Calculated properties

| Formula | Symmetry | Functional | Remark | Highest optical phonon frequency at Γ [cm⁻¹] |
|---|---|---|---|---|
| Zr2TaMn3 | P4/mmm, tetragonal | MACE-MPA-0 (machine-learned potential) | without LO-TO splitting | 215 |
| LaIn3 | Pm-3m | WC | without LO-TO splitting | 139 |
| PbTiH4 | R-3m, rhombohedral | vdW-DF-cx | without LO-TO splitting | 1476 |
| RhPt5 | P4/mmm, tetragonal | PET-OMat-S (machine-learned potential) | without LO-TO splitting | 201 |
| Nb16AgAu | C2/m, monoclinic | PET-MAD-S 1.6 (machine-learned potential) | without LO-TO splitting | 207 |
| Al4N3P | Amm2, orthorhombic | PET-OMat-S (machine-learned potential) | without LO-TO splitting | 649 |
| C7H3F2As | P2_1/m, monoclinic | rVV10 | without LO-TO splitting | 3161 |
| MgSc2Co | P4/mmm, tetragonal | PBEsol | without LO-TO splitting | 250 |